Crystal  Symmetry  System  Functional  Remark  Result
Ni2Al3  P-3m1, no. 164  Cd diffusion via vacancies, starting from Cd on Ni's site and a vacancy of Ni, whose lowest pair has Cd moved to Al's site  r2SCAN meta-GGA  not checked against measurements; the host rearranges differently round the pair and the lone vacancy  solute–vacancy binding energy (positive = attractive) 0.31 eV
monoclinic zirconia  P2_1/c, no. 14  Sc–N defect pair (Sc_{Zr}–N_{O}), charge +1, spin 1/2, on the O site with 3 Zr at a mean 2.09 Å, about C1 symmetry, nucleus: Zr with 6 O at 2.06 to 2.27 Å and 1 N at 2.25 Å, 2.25 Å from the atom with the most spin  DD-PBE0 on HSE06 geometries  the isotropic part lacks core polarization  anisotropic component (A∥ − A_iso)/2 of the ⁹¹Zr hyperfine tensor 0.77 MHz
NH-decorated S vacancy near the interface of amorphous HfO2 on a WS2 monolayer  -  1.5 Å into the monolayer WS2 from interface 1  HISS  one site in one model; the passivant doesn't stay bonded at the defect; includes a wider rearrangement of the stack; not checked against measurements  NH-radical binding energy (bound if >0), q = 0 before and after binding 6.74 eV; binding energy (positive if bound) relative to a free NH radical (Fermi level at the VBM of monolayer WS2) 7.06 eV; binding energy (positive if bound) relative to a free NH radical (Fermi level at mid-gap of monolayer WS2) 6.74 eV; binding energy (positive if bound) relative to a free NH radical (Fermi level at the CBM of monolayer WS2) 6.06 eV
CH3NC(CH3)NCH/CoSi2(110) with mixed Co/Si termination  -  -  optB88-vdW//rev-vdW-DF2  the same calculation in rev-vdW-DF2 missed its lab check  formation energy relative to CH4(g), NH3(g) and H2(g) 3.37 eV
amorphous In-Ga oxide (In:Ga = 1:1)  -  O atom (bonded to 3 In and 1 Ga; 3.93 Å from the defect) at interstitial H (charge +1; as a hydroxyl; nearest metals In at 2.5 Å, Ga at 2.5 Å, Ga at 2.7 Å, Ga at 3.1 Å and Ga at 3.1 Å)  r2SCAN meta-GGA  not checked against measurements; a learned potential made the glass; includes a lasting rearrangement of the glass; without the cell's charged background, about 0.2 eV higher per unit of positive charge; with the core hole its sign may differ  initial-state O 1s core-level binding energy shift relative to the O average in the defect-free film 0.17 eV; initial-state ΔBE(O 1s) vs. the same atom without the defect 0.00 eV
rock-salt magnesium oxide  -  Os at the Mg position (Os_{Mg}), charge -1, spin 1/2, about D4h symmetry, nucleus: Mg with 6 O at 2.08 to 2.13 Å, 2.94 Å from the atom with the most spin, mean of 4 alike  HSE06 hybrid DFT  the isotropic part lacks core polarization  ²⁵Mg Fermi contact term a_iso -0.29 MHz; anisotropic ²⁵Mg hyperfine coupling constant b (A∥ = a + 2b) -0.14 MHz
a-In-Zn-O (cation ratio In:Zn = 2:1)  -  In atom (neighbours O at 2.10, 2.10 and 2.12 Å; H at 1.87 and 1.89 Å; nearest metal In at 3.15 Å; 1.7 Å from the defect) at an O vacancy holding two H (charge 0; as two H on metals; the missing O was bonded to 4 In; nearest metals In at 1.7 Å, In at 2.4 Å, In at 2.4 Å, In at 2.8 Å and Zn at 3.7 Å)  r2SCAN ΔSCF  not checked against measurements; a learned potential made the glass; includes a lasting rearrangement of the glass  In 3d chemical shift in binding energy, referenced to the average of all In sites in the defect-free film 0.22 eV
zinc-blende GaAs  F-43m  C on As's site next to Se on As's site, charge 0  r2SCAN meta-GGA  such values missed their lab check, which had only other elements; one k-point can split like atoms by about 0.3 eV  initial-state EB(defective) − EB(pristine) for Ga 2p, averaged over 2 atoms 6.4 Å from the defect center -0.12 eV
TaN (tantalum nitride)  P-6m2, no. 187  interstitial Cr diffusion  r2SCAN meta-GGA  not checked against measurements  migration energy in the (001) plane 3.48 eV; Em (3D), upper bound 3.66 eV; solution energy at the highest saddle point, relative to bulk Cr 12.50 eV
clean AlN(10-10)  -  Cl atom (bonded to Si, and to Al of the surface) of intact adsorbed SiHCl3, coverage 1.08 per nm²  HSE06 ΔSCF on r2SCAN+rVV10 geometries  not checked against measurements; partly dissociated, with a bond stretched by over 18%; at best metastable, as a reacted form is lower  ΔBE(Cl 2p3/2) vs. Cl bonded to Si in SiHCl3(g) -2.40 eV
Al0.67Sc0.33N:Ca,Ti (4.17 and 4.17 cat%, respectively), layered hexagonal structure with the layers fixed flat  -  stress-free, one quasi-random Al28Sc16Ti2Ca2N48 cell  DFT (PBEsol)  the same calculation in HSE06 missed its lab check  calculated band-gap energy (counting any defect levels) 1.1 eV
reaction SiH2I2* → SiH2I* + I* on Si-terminated PtSi(011) (axes b < a < c) precovered with 4.4 PF3 per nm²  -  1.58 nm² cell  harmonic transition-state theory on rev-vdW-DF2  this method missed its lab check on clean surfaces' barriers; the layer rearranges into a lower form than its reference; an adsorbed state may be short-lived; the surface itself rearranges; the layer rearranges into a higher form than its reference, and a lower one may exist; the layer has a lower arrangement that the search missed; the search may have missed a lower arrangement of the layer  300 °C reverse rate constant per site at unit coverages, log10(k/s⁻¹) 2.6